Simulation summary

Mg4RhAu (P2/m) by PET-MAD-S 1.6 (machine-learned potential) -> enthalpy of mixing ΔH_mix from the I4/mmm end members Mg2Rh and Mg2Au 25.54 meV per atom